First-principles data

| formula | space group | theory | remark | mixing enthalpy with respect to R3 Mg₂TiGeO₆ and R3 Mg₂TiSiO₆ [meV/atom] |
|---|---|---|---|---|
| Mg₄Ti₂SiGeO₁₂ | No. 146 | RPBE | doubtful: it includes the strain energy of another functional's geometry | 4.076 |